First-principles data

When diamond (space group Fd-3m) doped with 3.12 at.% substitutional antimony on carbon sites (5.5×10²¹ atoms/cm³) (periodic array of neutral dopants, at the undoped r2SCAN lattice, no spin-orbit coupling) is calculated with HSE06 on r2SCAN geometries (remark: not checked against measurements), the ratio of free-electron concentration to dopant concentration is 1 and the calculated bandgap of the undoped material is 5.296 eV.
When silicon-doped P6₃mc InN with 2.78% substitution on the indium sublattice (8.9×10²⁰ dopant atoms/cm³) (periodic array of neutral dopants, at the undoped r2SCAN lattice, no spin-orbit coupling) is calculated with HSE06 on r2SCAN geometries (remark: not checked against measurements), the ratio of free-electron concentration to dopant concentration is 1 and the calculated bandgap of the undoped material is 0.660 eV.
When cubic SrTiO3 (Pm-3m) with F/(F+O) = 1.23% (6.2×10²⁰ cm⁻³) (periodic array of neutral dopants, at the undoped r2SCAN lattice, no spin-orbit coupling) is calculated with r²SCAN (remark: not checked against measurements; forms that distort the whole host were lower), the ratio of free-electron concentration to dopant concentration is 1.
When wurtzite CdS (P63mc) with I on 2.78% of the S sites (5.5×10²⁰ cm⁻³) (periodic array of neutral dopants, at the undoped r2SCAN+rVV10 lattice, no spin-orbit coupling) is calculated with LAK on r2SCAN geometries (remark: not checked against measurements), the ratio of free-electron concentration to dopant concentration is 1.
When Zn2SnO4 (P4122), with 12.5% of Zn replaced by Al (3.1 × 10^21 cm^-3) (periodic array of neutral dopants, site beside 6 O, at the undoped r2SCAN lattice, no spin-orbit coupling) is calculated with TASK on r2SCAN geometries (remark: not checked against measurements), the ratio of free-electron concentration to dopant concentration is 1.
We ran LAK on r2SCAN geometries on cubic BN (F-43m) with Sn at 1.56% of the B positions and a dopant density of 1.3 × 10²¹ /cm³ (periodic array of neutral dopants, at the undoped r2SCAN lattice, no spin-orbit coupling) (remark: not checked against measurements) and found that its ratio of free-electron concentration to dopant concentration is 1.
We ran TASK on r2SCAN geometries on titanium-doped P6₃mc ZnO with 1.39% substitution on the zinc sublattice (5.9×10²⁰ dopant atoms/cm³) (periodic array of neutral dopants, at the undoped r2SCAN lattice, no spin-orbit coupling) (remark: not checked against measurements) and found that its ratio of free-electron concentration to dopant concentration is 2.
When MgZnO2 in space group Pmc2₁ doped to 1.3×10²¹ cm⁻³ with Ce on the Zn sublattice (6.25% of sites) (ordered alloy, periodic array of neutral dopants, at the undoped r2SCAN lattice, no spin-orbit coupling) is calculated with LAK on r2SCAN geometries (remark: not checked against measurements; one dopant per cell can't show mixed charge states), the ratio of free-electron concentration to dopant concentration is 1.
We ran LAK on r2SCAN geometries on Zn2SnO4 (P4122), with 6.25% of Zn replaced by Al (1.5 × 10^21 cm^-3) (periodic array of neutral dopants, site beside 6 O, at the undoped r2SCAN lattice, site symmetry 2, no spin-orbit coupling) (remark: not checked against measurements) and found that its ratio of free-electron concentration to dopant concentration is 1.
We ran LAK on r2SCAN geometries on Pb-doped In2O3 (Ia-3, 4.8×10²⁰ cm⁻³, 1.56% of In sites substituted) (periodic array of neutral dopants, site beside 6 O, at the undoped r2SCAN lattice, site symmetry 2, no spin-orbit coupling) (remark: not checked against measurements; another form is close in energy, and other methods may prefer it; one dopant per cell can't show mixed charge states) and found that its ratio of free-electron concentration to dopant concentration is 1.
We ran TASK on r2SCAN geometries on Hf:MgZnO2 (Pmc2₁) at [Hf] = 6.6×10²⁰ cm⁻³, i.e. 3.12% of the Mg sites (ordered alloy, periodic array of neutral dopants, at the undoped r2SCAN lattice, no spin-orbit coupling) (remark: not checked against measurements) and found that its ratio of free-electron concentration to dopant concentration is 2.
When MgZnO2 in space group Pmc2₁ doped to 2.6×10²¹ cm⁻³ with In on the Zn sublattice (12.5% of sites) (ordered alloy, periodic array of neutral dopants, at the undoped r2SCAN lattice, no spin-orbit coupling) is calculated with TASK on r2SCAN geometries (remark: not checked against measurements), the ratio of free-electron concentration to dopant concentration is 1.
We ran TASK on r2SCAN geometries on anatase-phase TiO2 (space group I41/amd) with 0.781% of the O atoms replaced by Cl (4.6×10²⁰ cm⁻³) (periodic array of neutral dopants, at the undoped r2SCAN lattice, site symmetry m, no spin-orbit coupling) (remark: not checked against measurements; another form is close in energy, and other methods may prefer it) and found that its ratio of free-electron concentration to dopant concentration is 1.